DFT results

Compound, Symmetry, Case, Functional, Remark, Result
Li2Ga2Ge2Si8Se2S, P-3m1, -, r²SCAN+rVV10, -, volumetric mass density 3.35 g/cm³; cohesive energy per atom 4.18 eV atom⁻¹
TiOF, P4/mmm, -, r²SCAN+rVV10, -, heat of formation -3.43 eV atom⁻¹
Zr₂Sn, P6₃/mmc, -, PBEsol, -, average volume per atom 21.4 A^3/atom
In₃Te₄, R3̄m, -, r²SCAN+rVV10, -, volumetric mass density 6.55 g/cm³; decomposition energy (negative if stable) 23 meV/atom; cohesive energy per atom 2.97 eV atom⁻¹; DOS(E_F) 0.18 per eV per atom
KTl₃F₄, P4/nmm, -, DD-RSH-CAM with spin-orbit coupling, -, calculated energy gap 4.81 eV
SrSi₄O₉, Ama2, -, HSE06, -, heat of formation -2.96 eV atom⁻¹
MnRuTe₄, P2/m, -, r2SCAN, -, total magnetic moment per atom 0.00 Bohr magnetons per atom
Li₂MgSiTe₄, I4̄, -, r2SCAN, -, average volume per atom 30.9 A^3/atom
Cs₈PdI₆ (301), I4/mmm, -, r²SCAN+rVV10, -, surface energy per unit area 0.21 J/m²
Pd₅Ge₄, R3̄, -, r2SCAN, -, average volume per atom 15.8 A^3/atom
TmAgSe₂, Pnma, -, an optimally tuned hybrid (PBE-based), 4f levels left out, calculated band gap indirectness (E_dir − E_g) from the optimally tuned hybrid 0.00 eV; tuned SR EXX fraction 37.2 %; spread of the WF selected for tuning 2.48 Å²
Ni₇Pt₄Te (001), Immm, -, r2SCAN, -, energy of hydrogen adsorption with the regularized-restored SCAN (r²SCAN) functional 0.36 eV; CO adsorption energy (r2SCAN) -0.19 eV; atomic hydrogen adsorption energy minus CO adsorption energy from the r²SCAN meta-GGA 0.55 eV
BaB3N4H, Pnma, -, HSE06, -, calculated energy gap 3.77 eV
Sr₁₆Hf₇PoO₃₂, P1̄, without spin polarization, PBE0, -, average volume per atom 15.5 A^3/atom
PtGeTe (010), Pca2₁, -, r²SCAN+rVV10, -, surface energy per unit area 0.80 J/m²
MgMnAl₂, P4/nmm, -, r2SCAN, -, average volume per atom 16.1 A^3/atom